Simulation summary

SOGGA gives Co substituting for Ni in RuRh2NiAl4 (space group Amm2) (1 in 4) (remark: doubtful: it includes the strain energy of another functional's geometry) an energy of substitution of 0.0 eV.
HSE06 gives a S atom occupying a P lattice site (site 3 of 3) in Ga7AlP3As5 (space group Cm) (site fraction 1/6) (remark: doubtful: it includes the strain energy of another functional's geometry) an energy of substitution of 0.8 eV.
r2SCAN gives a Pd atom occupying a Ru lattice site in TiTa3RuCo7 (space group R3m) (site fraction 1/4) (remark: doubtful) an energy of substitution of 0.6 eV.
rMS-RPBEl predicts that In substituting for Ga in Ti3MoGa2 (space group P4/mmm) (1 in 8) (remark: doubtful: it includes the strain energy of another functional's geometry) has an energy of substitution of 0.8 eV.
PET-OMAD-S (machine-learned potential) predicts that a Zn atom occupying a Cu lattice site (site 3 of 3) in Sr2LaCu9 (space group C2/m) (site fraction 1/27) has an energy of substitution of -0.4 eV.
r2SCAN gives an O atom occupying a N lattice site in Sr4N2BrI (space group R-3m) (site fraction 1/8) an energy of substitution of -2.7 eV.
MS-B86bl predicts that a Nb atom occupying a Zr lattice site (site 1 of 2) in Zr4ZnGaC2 (space group P-6m2) (site fraction 1/16) (remark: doubtful: it includes the strain energy of another functional's geometry) has an energy of substitution of 0.2 eV.
r2SCAN+D3(BJ) predicts that a Mg atom occupying a Ca lattice site (site 2 of 2) in two-layer pseudowollastonite (calcium metasilicate) (site fraction 1/6) has an energy of substitution of 1.9 eV.